[HSE06-D3(BJ)//r2SCAN+rVV10] β-Si3N4(0001) with 6.0 OH and 6.0 NH per nm², carrying the product of O-H* + RuCpEt(CO)2 → O-Ru(C5H5)(CO)2* + C2H6, reaction Ru(C5H5)(CO)2* + H2 → RuH(C5H5)(CO)2* + H* (with that H on an atom that held the fragment), 1.50 nm² of surface per supercell (remark: not checked against measurements; the slab has a lower form): surface reaction barrier starting from the adsorbed state = 1.48 eV, ΔE‡ relative to the separated reactants = 1.39 eV
[RPBE//r2SCAN+rVV10] distorted cubic TaN(100), bare, reaction Si(nPr)(OMe)3 → C6H15O3Si* + H* (by C-H scission, with the H going to the surface's N; Si(nPr)(OMe)3 = trimethoxy(propyl)silane), 1.54 nm² of surface per supercell (remark: r2SCAN+rVV10 missed its lab check on barriers; a structure isn't fully relaxed; its electronic state is in doubt; the ideal slab's distortion is peculiar to this cell): surface reaction barrier starting from the adsorbed state = 2.03 eV, ΔE‡ relative to the separated reactants = 1.50 eV
[r2SCAN+rVV10] bare TiN(100), reaction NiCp2 → Ni(C5H5)* + C5H5* (NiCp2 = bis(cyclopentadienyl)nickel) at a full inhibitor layer of aniline (bound by aniline → C6H6N* + ½ H2; 4.5 per nm²), 1.78 nm² cell (remark: not checked against measurements; from a constrained structure, not a true saddle; its electronic state is in doubt): surface reaction barrier starting from the adsorbed state = 7.89 eV
[ωB97M-V//r2SCAN+rVV10] amorphous SiO₂ slab bearing 4.1 surface Si-CH₃ groups per nm², reaction RuCp2 → Ru(C5H5)* + C5H5* (opening one of the surface's Si-O bonds; RuCp2 = bis(cyclopentadienyl)ruthenium), 1.45 nm² of surface per supercell (remark: r2SCAN+rVV10 missed its lab check on barriers; may include the release of crowding strain; one patch of a glass that a learned potential made; the saddle may be that of another motion; the slab may have a lower form): surface reaction barrier starting from the adsorbed state = 4.66 eV, ΔE‡ relative to the separated reactants = 4.04 eV
[ωB97M-V//r2SCAN+rVV10] amorphous HfO₂ film surface with an areal OH density of 6.7/nm², reaction O-[C4H12NSi]* + Hf(OiPr)4 → O-Hf(OiPr)3* + [C4H12NSi]OiPr (Hf(OiPr)4 = tetraisopropoxohafnium) at a full inhibitor layer of bis(dimethylamino)dimethylsilane (bound by SiMe2(NMe2)2 + H* → SiC4H12N* + C2H7N; 1.7 per nm²), 1.19 nm² of surface per supercell (remark: not checked against measurements; crowded by its periodic images; one patch of a glass that a learned potential made): surface reaction barrier starting from the adsorbed state = 1.81 eV
[optB88-vdW//r2SCAN+rVV10] pristine Ge(100) with tilted dimers in a p(2×2) arrangement, reaction PH2(tBu) → PH(tBu)* + H* (PH2(tBu) = (tert-butyl)phosphine), 1.28 nm² of surface per supercell (remark: r2SCAN+rVV10 missed its lab check on barriers; a lower path may exist): surface reaction barrier starting from the adsorbed state = 0.95 eV, ΔE‡ relative to the separated reactants = -0.40 eV
[rev-vdW-DF2//r2SCAN+rVV10] bare TiC(100) slab, reaction Hf(NEtMe)4 → C12H31HfN4* + H* (by C-H scission; Hf(NEtMe)4 = tetrakis(ethylmethylamido)hafnium), 1.21 nm² of surface per supercell (remark: r2SCAN+rVV10 missed its lab check on barriers; crowded by its periodic images): surface reaction barrier starting from the adsorbed state = 1.09 eV, ΔE‡ relative to the separated reactants = -1.02 eV
[r2SCAN+rVV10] bare Cu(111), reaction Ru(acac)2(CO)2 → C12H13O6Ru* + H* (by C-H scission; Ru(acac)2(CO)2 = bis(acetylacetonato)dicarbonylruthenium), 1.48 nm² cell (remark: this method missed its lab check on barriers; the adsorbed molecule has a nearly broken bond): surface reaction barrier starting from the adsorbed state = 1.65 eV
[HSE06-D3(BJ)//r2SCAN+rVV10] Si(100)-(2×1), with one H on each dimer atom, reaction Ru(acac)2(CO)2 → RuC12H14O6* (in which the surface's Si-Si bond parts; Ru(acac)2(CO)2 = bis(acetylacetonato)dicarbonylruthenium), 2.36 nm² cell (remark: r2SCAN+rVV10 missed its lab check on barriers): surface reaction barrier starting from the adsorbed state = 2.43 eV, ΔE‡ relative to the separated reactants = 1.72 eV
[r2SCAN+rVV10] model Ru native oxide: disordered RuO₂ overlayer on Ru(0001), 3.8 OH per nm², reaction HfCpCl3 → Hf(C5H5)Cl2* + Cl* (HfCpCl3 = trichloro(cyclopentadienyl)hafnium), 1.57 nm² of surface per supercell (remark: this method missed its lab check on barriers; a structure isn't fully relaxed; an unconfirmed saddle; includes a change of the surface's moments; one patch of a glass that a learned potential made): surface reaction barrier starting from the adsorbed state = 0.56 eV
[RPBE//r2SCAN+rVV10] (2×2) oxygen-covered Ru(0001) surface (¼ ML in threefold hcp sites), reaction C3H9Si* → CH3* + C2H6Si* at a full inhibitor layer of (dimethylamino)trimethylsilane (bound by SiMe3(NMe2) → SiC3H9* + C2H6N*; 1.1 per nm²), 1.76 nm² of surface per supercell (remark: r2SCAN+rVV10 missed its lab check on layers' densities and losses): reaction barrier = 1.38 eV
[HSE06-D3(BJ)//r2SCAN+rVV10] amorphous MoO3 with 4.1 OH per nm² (a model of molybdenum's native oxide), reaction O-H* + Hf(MeCp)2Me2 → O-Hf(MeCp)2Me* + CH4 (Hf(MeCp)2Me2 = dimethylbis(methylcyclopentadienyl)hafnium), 1.46 nm² cell (remark: r2SCAN+rVV10 missed its lab check on barriers; from a constrained structure, not a true saddle; one patch of a glass that a learned potential made): surface reaction barrier starting from the adsorbed state = 0.71 eV, ΔE‡ relative to the separated reactants = -0.24 eV
[rev-vdW-DF2//r2SCAN+rVV10] amorphous WO3 with 4.1 OH per nm² (a model of tungsten's native oxide), carrying the product of O-H* + Ru(C6H6)(chd) → O-Ru(C6H6)(chd·H)*, reaction Ru(C6H6)(chd·H)* + H2 → RuH(C6H6)* + chd·H2, 1.46 nm² of surface per supercell (remark: not checked against measurements; a lower path may exist; one patch of a glass that a learned potential made): surface reaction barrier starting from the adsorbed state = 0.56 eV, ΔE‡ relative to the separated reactants = 0.47 eV
[r2SCAN+rVV10] Si₀.₅Ge₀.₅(100)-2×1 surface with one chlorine atom bonded to each end of every dimer, reaction Cl* + Si3H8 → H* + SiH(SiH3)2Cl, 1.22 nm² of surface per supercell (remark: this method missed its lab check on barriers; one random arrangement of the alloy): surface reaction barrier starting from the adsorbed state = 1.42 eV, ΔE‡ relative to the separated reactants = 1.10 eV
[optB88-vdW//r2SCAN+rVV10] bare W(110), reaction C4H4N* + H2 → pyrrole + H* at a full inhibitor layer of pyrrole (bound by pyrrole → C4H4N* + ½ H2; 4.7 per nm²), 1.48 nm² cell (remark: r2SCAN+rVV10 missed its lab check on layers' densities and losses; a barrierless path may exist; a lower path may exist; the saddle may be that of another motion): surface reaction barrier starting from the adsorbed state = 1.05 eV, ΔE‡ relative to the separated reactants = 0.99 eV
[r2SCAN+rVV10] hydroxylated monoclinic ZrO2(-111), with 4.5 bridging OH per nm², carrying the product of O-H* + MoCp2H2 → O-MoH2(C5H5)* + CpH, reaction MoH2(C5H5)* + H2 → MoH3(C5H5)* + H* (with that H on an atom that held the fragment), 1.33 nm² cell (remark: not checked against measurements; a higher saddle may lie on the way; an unconfirmed saddle): surface reaction barrier starting from the adsorbed state = 0.58 eV, ΔE‡ relative to the separated reactants = 0.42 eV
[HSE06-D3(BJ)//r2SCAN+rVV10] amorphous Al₂O₃ film surface with an areal OH density of 7.2/nm², reaction C8H11O3Si* + H* → C8H12O3Si at a full inhibitor layer of trimethoxy(phenyl)silane (bound by SiPh(OMe)3 + H* → SiC8H11O2* + CH4O; 1.8 per nm²), 1.11 nm² of surface per supercell (remark: r2SCAN+rVV10 missed its lab check on layers' densities and losses; one patch of a glass that a learned potential made; the slab has a lower form): reaction barrier = 0.68 eV, reaction energy with products adsorbed = 0.67 eV, reaction energy including product desorption = 2.21 eV, desorption energy of the gaseous by-product = 1.54 eV
[optB88-vdW//r2SCAN+rVV10] clean cobalt (0001) surface, reaction C2H3O2* + H2 → AcOH + H* at a full inhibitor layer of acetic acid (bound by AcOH → C2H3O2* + ½ H2; 6.8 per nm²), 1.47 nm² of surface per supercell (remark: r2SCAN+rVV10 missed its lab check on layers' densities and losses; includes a rearrangement of the surface): surface reaction barrier starting from the adsorbed state = 0.27 eV
[rev-vdW-DF2//r2SCAN+rVV10] clean C54-TiSi₂(001) surface, reaction Hf(MeCp)2Me(OMe) → Hf(MeCp)2(OMe)* + Me* (Hf(MeCp)2Me(OMe) = methoxo(methyl)bis(methylcyclopentadienyl)hafnium), 1.57 nm² of surface per supercell (remark: r2SCAN+rVV10 missed its lab check on barriers; a lower, reacted state exists; the saddle may be that of another motion; the slab has a lower form): surface reaction barrier starting from the adsorbed state = 0.31 eV
[r2SCAN+rVV10] wz-CoO(0001) with 5.7 bridging OH nm⁻², as a model of the native oxide on cobalt, reaction O-H* + Mo(cht)(CO)3 → O-Mo(CO)3(cht·H)* (Mo(cht)(CO)3 = tricarbonyl(cycloheptatriene)molybdenum), 1.40 nm² of surface per supercell (remark: this method missed its lab check on barriers; includes a rearrangement of the surface; the adsorbed molecule has a nearly broken bond): surface reaction barrier starting from the adsorbed state = 1.20 eV
[optB88-vdW//r2SCAN+rVV10] H-terminated 4H-SiC(0001) (one H per surface Si atom), reaction Si-H* + MoF6 → Si-F* + MoHF5, 0.98 nm² of surface per supercell (remark: r2SCAN+rVV10 missed its lab check on barriers; an electron probably moves on adsorption; on the hexagonally stacked one of this polytype's two terraces): surface reaction barrier starting from the adsorbed state = 1.36 eV